When the step TiBr* + H* → Ti* + HBr* on the N/Ti-terminated TiN(100) surface is calculated with harmonic transition-state theory on r²SCAN+rVV10//rev-vdW-DF2 (remark: the same calculation in rev-vdW-DF2 missed its lab check on barriers; freeing the products takes more than this barrier; no saddle, and the path may rise further; a reactant or product has no intact minimum), the log10(k$_f$/s⁻¹) at 200 °C, per site at unit coverages is -15.5, the log10(k$_f$/s⁻¹) at 300 °C, per site at unit coverages is -10.6 and the log10(k$_f$/s⁻¹) at 400 °C, per site at unit coverages is -7.2.

When H loss from cyclo[CH$_2$CH$_2$CH$_2$CH$_2$CH$_2$CH]* to the surface, giving cyclo[CH$_2$CH$_2$CH$_2$CH$_2$CHCH]* + H*, on Mo(111) is calculated with harmonic transition-state theory on rev-vdW-DF2 (remark: this method missed its lab check on barriers), the log10 of the forward rate constant in s⁻¹ at 200 °C is 10.7, the log10 of the forward rate constant in s⁻¹ at 300 °C is 11.1, the log10 of the forward rate constant in s⁻¹ at 400 °C is 11.4 and the log10(k$_{rev}$/s⁻¹) at 300 °C, per site at unit coverages is 6.3.

When the reaction Ir(MeCp)(cod)* → Ir(cyclo[C(CH2)CHCHCHCH])(cod)* + H* on Ir(111) precovered with 0.6 (MeCp) per nm² (1.61 nm² cell, cod: 1,5-cyclooctadiene) is calculated with harmonic transition-state theory on optB88-vdW//rev-vdW-DF2 (remark: the same calculation in rev-vdW-DF2 missed its lab check on clean surfaces' barriers; may be too fast, as any rise to the separated fragments isn't counted), the log10 of the forward rate constant in s⁻¹ at 200 °C is 3.5, the log10 of the forward rate constant in s⁻¹ at 300 °C is 5.1 and the log10 of the forward rate constant in s⁻¹ at 400 °C is 6.2.

When the reaction CFCOH* → CFCO* + H* on Cu(111) is calculated with harmonic transition-state theory on RPBE//rev-vdW-DF2, the log10 of the forward rate constant in s⁻¹ at 200 °C is -0.4, the log10 of the forward rate constant in s⁻¹ at 300 °C is 2.1, the log10 of the forward rate constant in s⁻¹ at 400 °C is 3.8, the log10(k$_{rev}$/s⁻¹) at 300 °C, per site at unit coverages is 3.8 and the log10 of the probability of reaction per surface impingement from the gas at 300 °C is -0.5.